{"formula": "Sc₂Zn₁₆Ga", "sg": "No. 160", "xc": "r2SCAN", "Bader partial charge averaged over Sc sites [e]": 1.52, "Bader partial charge averaged over Zn sites [e]": -0.17, "Bader partial charge averaged over Ga sites [e]": -0.31}
{"formula": "La11In6Ge4", "sg": "I4/mmm", "xc": "r2SCAN", "Bader partial charge averaged over La sites [e]": 1.30, "Bader partial charge averaged over In sites [e]": -1.14, "Bader partial charge averaged over Ge sites [e]": -1.88}